Calculated properties

HSEsol predicts that Mg on Al's site next to Si on Al's site in α-Al2O3 in R-3c (in its lowest form at each charge) (remark: the supercell may bias an open shell's anisotropy; not checked against measurements) has a change in formation energy per unit tensile biaxial strain in the (001) plane for charge state +1 with the Fermi level at the valence band maximum of 5 meV/%, a minimum ∂E_form/∂ε over orientations, uniaxial tension along [100] with lateral relaxation, charge state +1, Fermi level at Ev of 0 meV/% and a maximum strain derivative of the defect formation energy over orientations, uniaxial tension along [100], charge state +1, Fermi level at the VBM of 5 meV/%.

r²SCAN on r²SCAN+rVV10 geometries gives a Zr atom (in Cl2Zr; bonded to 2 Cl, and to 3 N of the surface) of reacted ZrCl4 (split into Cl2Zr (on N and Si) and 2 × Cl (on Si)) on pristine (10-10) facet of β-phase Si3N4 (adsorption density 0.76 nm⁻²) (remark: other products may be lower) a ground-state QTAIM charge of Zr of 2.32 e.

r²SCAN-D4/SMD//B3LYP-D4 with no outer waters gives the aqueous conversion of [Au(SO4)2(H2O)2]⁻ (square planar, singlet, ligand bound by 2 sulfuryl O) to [Au(HSO4)(SO4)(OH)]⁻ (square planar, singlet, ligand bound by 3 sulfuryl O, protonated at sulfuryl O) (balanced by liquid water; ligand, in any protonation state: sulfate) (remark: not checked against measurements) a standard free energy change ΔG° at 25 °C of 6.6 kJ/mol.

HSE06 gives Li on Al's site next to a vacancy of N in wurtzite AlN in P63mc (charge 0, spin 1/2, about Cs symmetry, nucleus: Al with 4 N at 1.86 to 1.91 Å, 3.0 Å from the atom with the most spin, mean of 2 alike) (remark: rough, as it's sensitive to the k-mesh; the isotropic part lacks core polarization) an isotropic ²⁷Al HFCC of 10.8 MHz and a ²⁷Al anisotropic hyperfine constant b (A∥ = a + 2b) of 0.81 MHz.